First-principles data

ScURe4 (P6_3mc) by mBEEF -> magnetic moment per atom 0.35 μB per atom
ytterbium orthovanadate (I4_1/amd) by DFT-HSE06 -> magnetic moment per atom 0.17 μB per atom
FeCuO3(0001) surface (R-3), 4.5 Å thick film by DFT-r2SCAN (remark: not the ground state) -> magnetic moment per atom 0.60 μB per atom
LaGd5PtMg2 (Amm2) by MS-B86bl -> magnetic moment per atom 4.62 μB per atom
NpOSe(100) surface (P4/nmm), 3.8 Å thick film by DFT-PBEsol -> magnetic moment per atom 1.00 μB per atom
IrCo2Ga(110) surface (F-43m), 4.1 Å thick film by HSE12s -> magnetic moment per atom 1.18 μB per atom
Co4Ni (Immm) by DFT-PBEsol -> magnetic moment per atom 1.42 μB per atom
Cs2InCrCl6 (Fm-3m) by optPBE-vdW (remark: not the ground state) -> magnetic moment per atom 0.30 μB per atom
V2MnPd8(001) surface (C2/m), 11.7 Å thick film by DFT-HSE06 -> magnetic moment per atom 0.87 μB per atom
MnAsSe2S2 (P-1) by rev-vdW-DF2 -> magnetic moment per atom 0.37 μB per atom
RhCoP(100) surface (P4/nmm), 3.5 Å thick film by DFT-PBEsol -> magnetic moment per atom 0.26 μB per atom
CrGeO4 (I4_1md) by DFT-r2SCAN -> magnetic moment per atom 0.33 μB per atom
CoNi3Cu2(11-20) surface (P3m1), 7.4 Å thick film by r²SCAN+rVV10 -> magnetic moment per atom 0.67 μB per atom
NaLiTiCrSe4 (P2/m) by WC -> magnetic moment per atom 0.50 μB per atom
Ti3MoCo2Si3(010) surface (Amm2), 5.4 Å thick film by DFT-r2SCAN -> magnetic moment per atom 0.30 μB per atom
double perovskite La2NiRuO6(010) surface, 11.3 Å thick film by DFT-PBEsol -> magnetic moment per atom 0.30 μB per atom
CoAl5 (P-3m1) by DFT-r2SCAN -> magnetic moment per atom 0.14 μB per atom
ZrV2B2(100) surface (I4/mmm), 5.1 Å thick film by mBEEF (remark: doubtful) -> magnetic moment per atom 0.45 μB per atom
Fe2PdNi6, (001) film, about 7 Å thick (on the ordered crystal's own axes), with Pt for the outermost Ni by DFT-PBEsol -> magnetic moment per atom 1.09 μB per atom
WCo2Pt (I-4m2), (100) surface, 7.3 Å film by r²SCAN+rVV10 -> magnetic moment per atom 0.70 μB per atom
rhombohedral chromium(III) chloride, free-standing 2D crystal, layer number N = 1 by DFT-r2SCAN -> magnetic moment per atom 0.75 μB per atom
Co3PdNi2(110) surface (P4/mmm), 7.1 Å thick film by DFT-r2SCAN -> magnetic moment per atom 1.30 μB per atom
Ti2PtAl3 (P6_3/mmc) by DFT-HSE06 -> magnetic moment per atom 0.50 μB per atom
manganese metagermanate(001) surface (C2/c), 7.7 Å thick film by DFT-PBEsol (remark: not the ground state) -> magnetic moment per atom 0.99 μB per atom
Ba4GaFeSe2 (Pm) by SOGGA -> magnetic moment per atom 0.26 μB per atom
YMnFeGe2 (I-4m2) by DFT-r2SCAN -> magnetic moment per atom 1.19 μB per atom
MoGe2O6(001) surface (C2/c), 10.6 Å thick film by DFT (LDA) (remark: doubtful: the run may have ended in a false, metastable or unconverged electronic or spin state) -> magnetic moment per atom 0.00 μB per atom
K2MnGeF6 (R-3) by PBEsol+U -> magnetic moment per atom 0.50 μB per atom
Fe4Pt3Co (P-1) by DFT-PBEsol -> magnetic moment per atom 1.70 μB per atom
Rb4IrO4 (C2/m), (010) surface, 6.5 Å film by DFT-PBEsol (remark: doubtful: two programs disagree under PBEsol) -> magnetic moment per atom 0.33 μB per atom
SrTiNiAs2(100) surface (I-4m2), 5.9 Å thick film by DFT-PBEsol -> magnetic moment per atom 0.11 μB per atom
TiAu2Cu(110) surface (P4/mmm), 4.2 Å thick film by BEEF-vdW (remark: doubtful) -> magnetic moment per atom 0.27 μB per atom